Relaxed structures from a DFT study of an O vacancy near the interface of Al2O3 on Al0.25Ga0.75N(0001)

They can include metastable forms and reference structures, such as a clean host or a free molecule. Learned potentials proposed many of the starting structures, and made any amorphous part.

A reaction's end (Al71Ga56H6N75O78, charge +2), relaxed in HSE06:
286
Lattice="11.4785 0 0 -0.4415 11.47 0 -0.3357 -0.4538 23.5157" pbc="T T T"
N 3.495 0.878 0.03
N 5.569 3.175 0.039
N 2.521 3.995 0.128
N 7.833 5.486 0.073
N 0.803 10.08 0.064
N 0.358 1.676 0.203
N 8.72 2.397 0.165
N 10.948 4.784 0.154
N 4.707 6.29 0.198
N 6.922 8.589 0.188
N 6.539 0.161 0.324
N 1.737 7.076 0.286
N 10.036 7.845 0.301
N 3.963 9.33 0.271
N 9.12 10.914 0.328
Al 5.176 1.451 0.739
Ga 2.183 2.172 0.731
Ga 7.342 3.711 0.701
Ga 10.475 2.99 0.769
Ga 4.314 4.465 0.769
Ga 1.226 5.254 0.823
Ga 9.564 6.005 0.814
Ga 6.531 6.764 0.783
Ga 0.35 8.34 0.847
Ga 2.573 10.616 0.77
Ga 10.96 11.334 0.807
Al 8.285 0.712 0.885
Al 3.488 7.574 0.851
Ga 8.669 9.087 0.897
Al 5.676 9.835 0.877
N 5.172 1.389 2.675
N 2.155 2.162 2.7
N 10.515 2.959 2.712
N 7.393 3.72 2.688
N 4.315 4.486 2.722
N 6.518 6.794 2.734
N 3.4 7.556 2.734
N 2.553 10.661 2.724
N 10.951 11.363 2.746
N 8.242 0.674 2.759
N 1.241 5.296 2.765
N 9.608 6.011 2.761
N 0.391 8.299 2.786
N 8.725 9.083 2.812
N 5.663 9.886 2.756
Al 6.503 0.178 3.337
Al 3.444 0.924 3.334
Ga 0.369 1.688 3.347
Ga 8.731 2.468 3.344
Ga 5.634 3.188 3.318
Ga 2.552 3.967 3.339
Ga 7.827 5.498 3.35
Ga 4.75 6.278 3.35
Ga 3.871 9.358 3.346
Ga 10.948 4.741 3.37
Al 1.684 7.041 3.366
Ga 10.069 7.802 3.376
Ga 6.954 8.572 3.4
Ga 0.81 10.107 3.387
Ga 9.165 10.883 3.383
N 6.521 0.171 5.238
N 3.41 0.889 5.253
N 0.322 1.712 5.303
N 8.781 2.469 5.299
N 5.645 3.207 5.276
N 2.553 3.967 5.29
N 10.933 4.698 5.329
N 7.811 5.537 5.303
N 4.794 6.306 5.309
N 1.672 7.03 5.263
N 10.04 7.833 5.327
N 3.843 9.377 5.299
N 0.832 10.118 5.333
N 9.177 10.835 5.337
N 6.989 8.556 5.351
Ga -0.081 -0.089 5.936
Ga 8.285 0.675 5.902
Ga 5.18 1.422 5.89
Ga 2.105 2.186 5.929
Al 10.505 2.944 5.913
Ga 7.416 3.724 5.896
Ga 4.324 4.498 5.882
Ga 1.234 5.247 5.918
Ga 9.608 6.016 5.891
Al 6.531 6.799 5.892
Ga 3.431 7.574 5.906
Ga 0.358 8.319 5.91
Al 8.736 9.081 5.906
Ga 5.633 9.862 5.902
Al 2.557 10.623 5.91
N 5.17 1.438 7.848
N 10.5 2.883 7.82
N 4.28 4.487 7.832
N 9.629 5.998 7.836
N 6.535 6.802 7.784
N 8.753 9.098 7.808
N 2.577 10.598 7.817
N -0.041 -0.059 7.9
N 8.281 0.702 7.865
N 2.073 2.224 7.917
N 7.441 3.692 7.852
N 1.272 5.218 7.894
N 3.432 7.611 7.87
N 0.367 8.306 7.865
N 5.586 9.867 7.86
Al 8.752 2.443 8.427
Ga 5.638 3.227 8.422
Ga 10.936 4.691 8.426
Ga 7.846 5.513 8.419
Ga 4.762 6.291 8.392
Ga 10.07 7.789 8.428
Ga 6.962 8.61 8.403
Ga 9.201 10.897 8.441
Ga 6.506 0.182 8.485
Ga 3.409 0.912 8.483
Al 0.34 1.688 8.495
Al 2.58 3.969 8.462
Ga 1.68 7.032 8.487
Al 3.858 9.365 8.458
Ga 0.822 10.084 8.5
N 8.775 2.465 10.32
N 4.775 6.276 10.322
N 5.617 3.263 10.372
N 2.655 3.983 10.397
N 10.92 4.646 10.371
N 7.821 5.534 10.374
N 10.075 7.765 10.379
N 6.95 8.688 10.362
N 3.85 9.391 10.368
N 9.229 10.904 10.392
N 6.465 0.186 10.464
N 3.387 0.876 10.464
N 0.319 1.689 10.458
N 1.676 6.999 10.499
N 0.859 10.033 10.488
Ga 7.42 3.719 10.889
Ga 1.217 5.167 10.906
Ga 6.518 6.855 10.899
Ga 8.778 9.119 10.866
Ga 8.289 0.684 11.026
Ga 5.139 1.506 11.008
Ga 2.108 2.213 10.999
Al 10.457 2.924 10.992
Al 4.393 4.557 10.958
Ga 9.611 5.967 11.002
Ga 3.483 7.57 10.953
Al 5.59 9.888 10.966
Ga -0.041 -0.152 11.082
Ga 0.328 8.244 11.078
Al 2.562 10.595 11.1
H 8.33 0.722 12.571
H 9.529 5.84 12.563
O 4.721 4.748 12.73
O 6.573 7.31 12.714
O 9.081 9.093 12.735
O 5.32 9.822 12.723
O 7.37 3.44 12.755
O 0.995 4.933 12.771
O 3.789 7.393 12.777
O 4.776 2.025 12.851
O 10.398 2.929 12.851
O 2.612 10.807 12.91
O -0.181 10.853 12.925
O 1.918 2.363 12.952
O 0.077 7.866 13.124
Al 7.903 8.075 13.474
Al 0.543 3.368 13.589
Al 5.709 3.408 13.585
Al 8.765 2.856 13.747
Al 5.158 8.221 13.682
Al 3.911 5.942 13.822
Al 0.728 6.322 13.833
H 9.912 7.171 13.823
Al 10.68 9.433 13.805
Al 4.179 10.689 13.817
Al 3.37 2.182 13.966
Al 1.628 -0.212 14.182
O 9.153 7.241 14.436
O 8.672 1.277 14.622
O 2.317 6.142 14.678
O 5.518 0.349 14.823
O 4.106 3.601 14.836
O 10.929 5.564 14.798
O 6.872 8.648 14.803
O 5.064 6.749 14.878
O 4.162 9.268 14.86
O 3.065 0.754 15.008
O 0.39 0.859 15.001
O 6.623 2.871 15.063
O 8.949 3.927 15.11
O 0.698 9.748 15.12
O 9.466 10.129 15.065
Al 10.136 0.427 15.251
O 0.808 3.373 15.341
Al 9.147 5.643 15.266
Al 7.014 1.063 15.418
O 7.379 5.746 15.732
Al 7.991 9.575 15.895
Al 6.427 7.212 16.002
Al 7.329 4.007 16.278
Al -0.025 4.702 16.318
Al 4.485 0.756 16.364
O 7.298 11.047 16.424
Al 0.534 1.906 16.549
Al 2.296 6.369 16.458
Al 4.279 3.86 16.604
Al 3.969 9.033 16.572
O 2.431 8.124 16.709
O 10.316 1.204 16.79
Al 0.923 9.17 16.794
O 8.022 8.14 16.901
O 6.138 1.336 17.018
O 9.602 5.82 17.034
O 0.718 6.08 17.001
O 3.781 2.261 17.142
O 5.276 7.939 17.206
O 5.85 4.307 17.317
O 3.247 5.144 17.29
O 3.933 10.667 17.288
Al 9.56 7.523 17.439
O 10.761 8.795 17.393
O -0.246 3.39 17.514
O 8.463 3.613 17.657
Al 7.146 0.314 17.947
Al 9.615 2.322 17.932
O 1.471 1.306 17.977
O 1.545 9.827 18.368
Al 9.005 5.032 18.633
O 8.474 1.11 18.663
Al 3.263 2.245 18.841
Al 5.063 7.589 18.953
Al 1.52 -0.07 19.128
Al 5.827 4.523 19.139
O 5.883 10.727 19.083
O 2.074 3.599 19.184
O 9.72 7.322 19.174
O 3.742 8.75 19.218
Al 10.286 9.253 19.217
O 8.655 10.056 19.208
Al 4.07 10.588 19.222
Al 0.253 3.388 19.335
Al 2.902 5.227 19.264
O 4.627 5.928 19.308
O -0.637 10.956 19.288
O 10.625 4.889 19.446
O 1.692 6.582 19.394
O 3.379 0.533 19.459
O 10.534 2.087 19.473
Al 9.822 0.411 19.599
O 4.737 3.171 19.573
O 7.498 5.073 19.591
Al 1.974 8.387 19.553
Al -0.149 6.586 19.778
O 6.507 8.033 19.773
Al 7.085 9.641 19.751
O 0.205 8.461 20.043
O 1.611 -0.352 21.042
O 6.707 2.031 21.222
O 0.528 3.554 21.206
O 3.029 5.028 21.174
O 3.997 10.543 21.183
O 9.262 0.536 21.308
O 3.372 2.194 21.443
O 5.768 4.679 21.4
O 2.114 8.589 21.372
Al 5.2 2.841 21.468
O 8.937 3.773 21.48
O 10.824 6.258 21.497
O 9.986 9.197 21.545
O 7.211 9.678 21.51
Al 3.185 0.372 21.582
Al 7.569 5.029 21.567
O 7.994 6.821 21.602
O 4.834 7.562 21.577
Al 0.538 9.513 21.658
Al 8.315 2.044 21.795
Al 2.219 3.553 21.77
Al 10.587 4.452 21.791
Al 6.625 7.986 21.764
Al 4.448 5.819 21.852
Al 3.713 8.941 21.934
Al 9.609 7.449 21.986
Al 8.73 10.395 22.033
H 0.015 1.2 22.7
H 6.229 -0.316 22.816
H 1.376 6.638 22.783

A reaction's end (Al71Ga56H6N75O78, charge +2), relaxed in HSE06:
286
Lattice="11.4785 0 0 -0.4415 11.47 0 -0.3357 -0.4538 23.5157" pbc="T T T"
N 3.495 0.88 0.03
N 5.572 3.176 0.044
N 2.523 3.997 0.128
N 7.835 5.487 0.078
N 0.803 10.08 0.07
N 0.358 1.679 0.205
N 8.721 2.4 0.168
N 10.948 4.786 0.153
N 4.709 6.29 0.202
N 6.923 8.589 0.192
N 6.539 0.162 0.324
N 1.737 7.076 0.29
N 10.036 7.843 0.31
N 3.962 9.33 0.27
N 9.119 10.915 0.328
Al 5.176 1.452 0.735
Ga 2.185 2.173 0.727
Ga 7.343 3.713 0.7
Ga 10.476 2.993 0.767
Ga 4.316 4.464 0.766
Ga 1.226 5.253 0.821
Ga 9.565 6.004 0.815
Ga 6.533 6.763 0.782
Al 3.489 7.574 0.848
Ga 0.35 8.341 0.849
Ga 2.573 10.617 0.766
Ga 10.959 11.335 0.803
Al 8.285 0.713 0.882
Ga 8.669 9.088 0.897
Al 5.675 9.836 0.872
N 5.174 1.39 2.676
N 2.158 2.162 2.7
N 10.518 2.962 2.717
N 7.396 3.723 2.694
N 4.318 4.486 2.724
N 6.523 6.793 2.739
N 3.403 7.556 2.734
N 2.556 10.662 2.723
N 10.952 11.365 2.745
N 8.244 0.676 2.759
N 1.242 5.295 2.77
N 9.611 6.011 2.77
N 0.392 8.299 2.792
N 8.729 9.084 2.817
N 5.664 9.887 2.754
Al 6.505 0.179 3.333
Al 3.447 0.925 3.331
Ga 0.373 1.688 3.343
Ga 8.734 2.468 3.341
Ga 5.636 3.188 3.314
Ga 2.556 3.966 3.336
Ga 4.752 6.278 3.345
Ga 3.873 9.36 3.341
Ga 10.95 4.742 3.374
Ga 7.831 5.499 3.353
Al 1.688 7.041 3.362
Ga 10.071 7.802 3.378
Ga 6.954 8.574 3.395
Ga 0.813 10.111 3.382
Ga 9.168 10.886 3.378
N 6.525 0.172 5.236
N 3.413 0.891 5.253
N 0.327 1.711 5.301
N 8.785 2.467 5.301
N 5.649 3.207 5.276
N 2.56 3.964 5.29
N 10.936 4.699 5.347
N 7.819 5.538 5.319
N 4.799 6.306 5.307
N 1.681 7.031 5.261
N 10.043 7.831 5.342
N 6.991 8.558 5.349
N 3.847 9.378 5.297
N 0.837 10.123 5.329
N 9.181 10.837 5.335
Ga -0.077 -0.09 5.936
Ga 8.288 0.673 5.901
Ga 5.183 1.422 5.887
Ga 2.108 2.184 5.93
Al 10.51 2.935 5.908
Ga 7.418 3.718 5.89
Ga 4.33 4.499 5.881
Ga 1.248 5.248 5.909
Ga 9.613 6.017 5.904
Al 6.531 6.804 5.885
Ga 3.441 7.576 5.904
Ga 0.372 8.325 5.899
Al 8.733 9.088 5.899
Ga 5.636 9.864 5.897
Al 2.562 10.625 5.907
N 5.174 1.437 7.846
N 10.509 2.869 7.821
N 4.289 4.489 7.833
N 6.534 6.808 7.781
N 8.747 9.11 7.803
N 2.582 10.6 7.814
N -0.04 -0.063 7.9
N 8.287 0.703 7.865
N 2.074 2.222 7.921
N 7.444 3.686 7.853
N 1.291 5.219 7.889
N 9.637 6 7.894
N 3.445 7.612 7.869
N 0.386 8.313 7.853
N 5.592 9.869 7.854
Al 8.757 2.438 8.43
Ga 5.636 3.221 8.425
Ga 10.98 4.658 8.382
Ga 7.809 5.504 8.387
Ga 4.767 6.291 8.405
Ga 10.088 7.844 8.387
Ga 6.958 8.615 8.412
Ga 6.511 0.182 8.486
Ga 3.414 0.911 8.487
Al 0.348 1.672 8.514
Al 2.595 3.962 8.465
Ga 1.695 7.038 8.486
Al 3.866 9.371 8.454
Ga 0.831 10.092 8.508
Ga 9.205 10.902 8.454
N 8.784 2.464 10.322
N 4.803 6.273 10.337
N 5.624 3.265 10.372
N 2.668 3.978 10.396
N 10.943 4.636 10.369
N 7.827 5.533 10.389
N 10.099 7.8 10.364
N 6.941 8.687 10.365
N 3.86 9.4 10.359
N 9.229 10.896 10.402
N 6.472 0.19 10.458
N 3.391 0.877 10.464
N 0.318 1.674 10.48
N 1.701 7.003 10.481
N 0.863 10.034 10.483
Ga 9.646 5.991 10.562
Ga 7.421 3.695 10.895
Ga 1.257 5.18 10.909
Ga 8.753 9.121 10.899
Ga 8.291 0.677 11.04
Ga 5.143 1.502 11.01
Ga 2.111 2.208 11.017
Al 10.459 2.906 11.017
Al 4.402 4.556 10.977
Ga 6.528 6.876 10.956
Ga 3.508 7.584 10.951
Al 5.59 9.9 10.983
Ga -0.047 -0.187 11.139
Ga 0.37 8.253 11.12
Al 2.564 10.592 11.096
H 8.321 0.719 12.582
H 8.902 5.552 12.647
O 0.995 4.95 12.749
O 9.066 9.046 12.722
O 5.319 9.859 12.733
O 4.781 2.013 12.838
O 7.37 3.469 12.755
O 4.717 4.753 12.752
O 6.686 7.291 12.766
O 3.873 7.441 12.761
O 10.39 2.965 12.86
H 9.62 5.662 12.858
O 2.588 10.775 12.895
O 1.923 2.383 12.956
O 0.172 7.856 13.027
O -0.229 10.737 12.958
Al 0.547 3.401 13.596
Al 5.697 3.397 13.611
Al 8.015 8.014 13.618
Al 5.231 8.274 13.717
Al 8.748 2.898 13.797
Al 3.946 6.008 13.806
Al 0.742 6.35 13.82
Al 4.149 10.72 13.841
Al 10.591 9.245 13.857
Al 3.37 2.13 13.967
Al 1.145 11.146 14.181
O 8.7 1.305 14.629
O 2.349 6.153 14.645
O 10.963 5.535 14.743
O 9.287 7.475 14.685
O 5.546 0.371 14.823
O 4.152 3.514 14.845
O 6.849 8.676 14.825
O 5.078 6.779 14.892
O 4.162 9.29 14.872
O 3.102 0.666 14.977
O 0.427 0.812 15.017
O 6.696 2.892 15.053
O 8.966 4.042 15.088
O 0.676 9.648 15.128
O 9.441 10.15 15.073
Al 10.158 0.421 15.241
Al 9.206 5.795 15.242
O 0.808 3.354 15.342
Al 7.041 1.075 15.433
O 7.405 5.814 15.728
Al 7.989 9.583 15.915
Al 6.431 7.252 16.039
Al 7.387 4.074 16.253
Al -0.043 4.702 16.3
Al 4.506 0.745 16.366
Al 2.322 6.352 16.434
O 7.302 11.068 16.436
Al 0.545 1.899 16.55
Al 4.305 3.836 16.603
Al 3.961 9.036 16.578
O 2.443 8.105 16.723
O 10.324 1.223 16.776
Al 0.914 9.121 16.805
O 6.141 1.352 17.024
O 9.633 5.837 17.028
O 0.737 6.076 16.953
O 7.944 8.2 17.003
O 3.777 2.242 17.136
O 5.25 7.943 17.227
O 5.877 4.317 17.292
O 3.262 5.122 17.274
O 3.941 10.667 17.305
Al 9.521 7.549 17.391
O 10.741 8.807 17.403
O -0.231 3.397 17.516
O 8.488 3.641 17.647
Al 9.626 2.337 17.93
Al 7.149 0.33 17.957
O 1.484 1.308 17.986
O 1.541 9.812 18.367
Al 9.019 5.072 18.627
O 8.483 1.125 18.665
Al 3.251 2.234 18.831
Al 5.053 7.59 18.967
Al 1.523 -0.08 19.126
Al 5.837 4.522 19.113
O 9.706 7.302 19.144
O 5.889 10.735 19.093
O 2.079 3.598 19.189
O 3.737 8.752 19.249
Al 10.284 9.254 19.194
O 8.663 10.068 19.235
Al 4.078 10.587 19.231
Al 0.258 3.391 19.333
Al 2.905 5.224 19.256
O 4.628 5.922 19.304
O -0.634 10.957 19.285
O 1.684 6.577 19.383
O 3.379 0.528 19.471
O 10.544 2.088 19.472
O 10.629 4.887 19.456
Al 9.828 0.417 19.601
O 4.743 3.172 19.557
O 7.501 5.075 19.588
Al 1.966 8.381 19.556
Al 7.088 9.637 19.747
Al -0.162 6.59 19.769
O 6.497 8.033 19.789
O 0.191 8.455 20.038
O 1.61 -0.358 21.045
O 6.707 2.028 21.226
O 0.531 3.553 21.21
O 3.03 5.032 21.174
O 3.999 10.543 21.194
O 9.27 0.542 21.314
O 3.379 2.197 21.445
O 5.77 4.676 21.408
O 2.1 8.582 21.378
Al 5.202 2.844 21.453
O 8.936 3.774 21.484
O 10.82 6.263 21.497
O 7.213 9.679 21.512
Al 3.185 0.373 21.577
Al 7.569 5.029 21.558
O 7.994 6.822 21.608
O 4.829 7.557 21.585
O 9.993 9.196 21.566
Al 0.526 9.51 21.659
Al 8.316 2.046 21.794
Al 2.222 3.555 21.766
Al 10.588 4.455 21.782
Al 6.622 7.987 21.762
Al 4.45 5.815 21.853
Al 3.704 8.936 21.927
Al 9.608 7.45 21.992
Al 8.732 10.397 22.028
H 0.012 1.204 22.701
H 6.229 -0.316 22.816
H 1.374 6.64 22.787
